Computed values

crystal, symmetry, method, spectral position of the reflectivity minimum [nm], reflectance at the dip minimum [%]
rhombohedral CsMg4Pb2, R-3m, DFT (r2SCAN), 410, 59
tetragonal YRu2RhB, P4/mmm, DFT (r2SCAN), 600, 40
Li3ErSb2, P-3m1, DFT (r2SCAN), 460, 37
tetragonal Sc2CoRh, P4/mmm, DFT (r2SCAN), 540, 40
orthorhombic YCuAu, Cmcm, DFT (r2SCAN), 580, 41
rhombohedral SrYBi2, R-3m, r2SCAN+rVV10, 400, 23
La2AgSi3, Fmmm, DFT (r2SCAN), 440, 42
orthorhombic ScRuPdZn, Pmmm, DFT (r2SCAN), 400, 50
monoclinic Y6SnAs2S3, C2/m, DFT (r2SCAN), 550, 28
tetragonal V2Co9Ga, P4/mmm, DFT (r2SCAN), 470, 61
CuPt-ordered InGaSb2, -, r2SCAN+rVV10, 520, 39
orthorhombic TaRu6Ga5, Cmmm, DFT (r2SCAN), 730, 35
tetragonal BaIr2Ga2, I4/mmm, DFT (r2SCAN), 470, 45
tetragonal Y2FeZn, P4/mmm, DFT (r2SCAN), 570, 37
Ti3CO3, P21/m, DFT (r2SCAN), 460, 19
Sc2TiRh3, Cmmm, DFT (r2SCAN), 480, 37